Calculated properties

We ran PBEsol on r²SCAN+rVV10 geometries on a vacuum-separated Hf0.5Zr0.5O2 (010) slab containing 6 cation planes and constructed from the non-centrosymmetric orthorhombic structure (space group Pca2_1) (polar axis c, Hf and Zr in alternate planes, 2×1 cell, bare, doped with 2 Gd for Hf and 1 O vacancy per 53 Å² cell, dopants in the outermost cation layer) (remark: not checked against measurements) and found that its solution energy (taking up bixbyite Gd2O3 and giving off monoclinic HfO2) is -0.121 eV per Gd and its change on doping in the vacuum-level step (face near the dopants minus far face) is -1.63 eV.